PET-OMat-S (machine-learned potential) run on MnP-type NiSi, (001) biaxial strain, ε = -3% finished: energy relative to the unstrained structure = 19.00 meV per atom, avg. in-plane stress (+ = tension) = -8.486 GPa